Sn7Ge3Si4 (Cm), Bi replacing Sn (BiSn) (site 3 of 7), 1 out of 21; MS2; density of states within about 0.4 eV of the Fermi level 0.212 states/eV per atom
Rh2CoAl (P3m1), (11-20) surface plane, t_film = 4.0 Å; r²SCAN; magnetic moment 0.81 μB per atom
Hf2ZrS4Se2 (Cm); HSE06+D3; lattice constant a 19.06 Å; lattice constant b 3.669 Å; lattice constant c 6.148 Å; density 5.672 g/cm³; mean distance to the nearest neighbour 2.560 Å; β of the conventional cell 90.09 °
HfTa2Al2 (P4/mbm), (101) surface plane, t_film = 10.8 Å; BLYP (remark: doubtful: it includes the strain energy of another functional's geometry); surface energy 1.79 J/m²
MgY2In9 (P4/mmm), neutral In vacancy (site 1 of 4), 24-atom cell, from the pure elements; r2SCAN+SOC (remark: doubtful: it includes the strain energy of another functional's geometry); formation energy 0.43 eV
Au2Ag7InSn2 (P3m1), neutral interstitial N (N_{i}), cell size N_atoms = 48; r²SCAN; density of states within about 0.4 eV of the Fermi level 0.278 states/eV per atom
Na2ScSbTe4 (P2/m), Pb replacing Sb (PbSb), 1 out of 4; PBEsol; computed widest gap near the Fermi level 1.038 eV; computed gap between filled and empty levels 0.000 eV
Y2ScZr3N6 (C2/m), (010) surface plane, t_film = 9.8 Å; HISS+SOC (remark: doubtful: it includes the strain energy of another functional's geometry); surface energy 2.67 J/m²
La6BiAs3Te2 (P-1); HISS; density of states within about 0.4 eV of the Fermi level 0.303 states/eV per atom
Zr2Ni3Sn2 (R3m), neutral Zr vacancy (11-fold site), 28-atom cell; PBEsol; density of states within about 0.4 eV of the Fermi level 0.613 states/eV per atom
Pb8S4SeTe3 (P-1), neutral vacancy on the Pb sublattice (VPb) (site 3 of 4), vs. pure elements, 32 atoms/cell; vdW-DF3-opt2 (remark: doubtful: it includes the strain energy of another functional's geometry); formation energy 2.41 eV
sudovikovite (platinum diselenide), Hf replacing Pt (HfPt), 1 out of 9; SCAN+rVV10; density of states within about 0.4 eV of the Fermi level 0.047 states/eV per atom
MgZn2SSe2 (Cm); HSE06; bulk modulus 61 GPa
ScBiSe (P4/nmm), neutral interstitial O (O_{i}), vs. pure elements, 24 atoms/cell; PBEsol; formation energy -3.67 eV
Mo2IrNiGe2 (P-4m2), (001) surface, 12.6 Å film; r2SCAN+rVV10; work function 4.20 eV
W2VReS8 (Pmm2), neutral vacancy on the W sublattice (v_{W}) (site 2 of 2), vs. pure elements, 24 atoms/cell; HSE06+D3(BJ) (remark: doubtful: it includes the strain energy of another functional's geometry); formation energy 7.60 eV